Computed values

compound  case  functional  remark  ΔG of reaction (25 °C) [kJ/mol]
aq. reaction producing SiH3(OH) + Si(OH)2(OSiH3)(NHSiH3) from H2O + Si(OH)(OSiH3)2(NHSiH3)  purely implicit solvation in pure water, undissociated molecules at 1 M  DLPNO-CCSD(T)/CBS//B3LYP-D4 plus ωB97M-V/SMD solvation  checked against only a few measurements  6.0
the aqueous reaction HF + Si2H6 → SiH3F + SiH4  undissociated molecules at 1 mol/L in pure water, no explicit solvent  PBE0-D3(BJ)/SMD//B3LYP-D4  checked against only a few measurements; the continuum hydrates HF too weakly  -93.1
the aqueous reaction H2O + H6N2O2Si2 (SMILES O[Si]1(O)N[SiH2]N1) → Si(OH)3(NHSiH2NH2)  undissociated molecules at 1 mol/L in pure water, no explicit solvent  LC-ωPBE-D3(BJ)/SMD//B3LYP-D4  checked against only a few measurements  -87.8
the aqueous reaction H2O2 + GeH2(GeH3)2 → GeH(OOH)(GeH3)2 + H2  undissociated molecules at 1 mol/L in pure water, no explicit solvent  PBE0-D3(BJ)/SMD//B3LYP-D4  checked against only a few measurements  17.4
H2O2(aq) + Zn(OH)(OIn(OH)2(H2O))(H2O)2(aq) → Zn(OH)(OOH)(H2O)2(aq) + In(OH)3(H2O)(aq)  purely implicit solvation in pure water, undissociated molecules at 1 M  DLPNO-CCSD(T)/CBS//B3LYP-D4 plus ωB97M-V/SMD solvation  checked against only a few measurements  59.7
transformation of W(O)2(OH)(OW(O)2(OH)) into W(O)2(OH)(OC(O)(CH3)) by aqueous CH3COOH with release of W(O)2(OH)2  purely implicit solvation in pure water, undissociated molecules at 1 M  DLPNO-CCSD(T)/CBS//B3LYP-D4 plus ωB97M-V/SMD solvation  checked against only a few measurements  39.1
the aqueous reaction H2SO4 + Sn(OH)2(CH3)(OSn(OH)2(CH3)) → Sn(OH)3(CH3) + Sn(OH)2(CH3)(OS(O)2(OH))  undissociated molecules at 1 mol/L in pure water, no explicit solvent  ωB97M-V/C-PCM//B3LYP-D4  checked against only a few measurements  -13.7
aqueous-phase reaction between HF and Ge(OH)3(OGe(OH)3) producing GeF(OH)3 and Ge(OH)4  purely implicit solvation in pure water, undissociated molecules at 1 M  DLPNO-CCSD(T)/CBS//B3LYP-D4 plus ωB97M-V/SMD solvation  checked against only a few measurements; the continuum hydrates HF too weakly  -25.0
aq. reaction producing HBr + Si(OOH)(SiH3)3 from H2O2 + SiBr(SiH3)3  purely implicit solvation in pure water, undissociated molecules at 1 M  DLPNO-CCSD(T)/CBS//B3LYP-D4 plus ωB97M-V/SMD solvation  checked against only a few measurements  41.4
aqueous-phase reaction between H2O2 and Hf(OH)3(OHf(OH)3) producing Hf(OH)3(OOH) and Hf(OH)4  purely implicit solvation in pure water, undissociated molecules at 1 M  PBE0-D3(BJ)/SMD//B3LYP-D4  checked against only a few measurements  7.6
aq. reaction producing Si(OH)(NH2)(OSiH3)2 + SiH3(OH) from NH3 + Si(OH)(OSiH3)3  purely implicit solvation in pure water, undissociated molecules at 1 M  PBE0-D3(BJ)/SMD//B3LYP-D4  checked against only a few measurements  48.5
aq. reaction producing Si(OH)(OSiH3)3 + SiH4 from H2O + Si(SiH3)(OSiH3)3  purely implicit solvation in pure water, undissociated molecules at 1 M  DLPNO-CCSD(T)/CBS//B3LYP-D4 plus ωB97M-V/SMD solvation  checked against only a few measurements  -121.0
aq. reaction producing H2O + GeH(OH)(GeH3)(OGeH3) from H2O2 + GeH(OH)(GeH3)2  purely implicit solvation in pure water, undissociated molecules at 1 M  DLPNO-CCSD(T)/CBS//B3LYP-D4 plus ωB97M-V/SMD solvation  checked against only a few measurements  -373.7
H3PO4 + SiF2(OH)(OSiF3) → SiF3(OP(O)(OH)2) + SiF2(OH)2 in water  purely implicit solvation in pure water, undissociated molecules at 1 M  DLPNO-CCSD(T)/CBS//B3LYP-D4 plus ωB97M-V/SMD solvation  checked against only a few measurements  15.2
aq. reaction producing H2O + Ge(OH)2(SiH3)2 from H2O2 + GeH(OH)(SiH3)2  purely implicit solvation in pure water, undissociated molecules at 1 M  PBE0-D3(BJ)/SMD//B3LYP-D4  checked against only a few measurements  -366.6
aqueous reaction HF + H14OSi9 (SMILES O[Si]12[SiH2][SiH]3[SiH2][SiH]([SiH2][SiH]1[SiH2]3)[SiH2]2) → H15FOSi9 (SMILES O[Si]1(F)[SiH2][SiH]2[SiH2][SiH2][SiH2][SiH]([SiH2]2)[SiH2]1)  purely implicit solvation in pure water, undissociated molecules at 1 M  DLPNO-CCSD(T)/CBS//B3LYP-D4 plus ωB97M-V/SMD solvation  checked against only a few measurements; the continuum hydrates HF too weakly  -96.8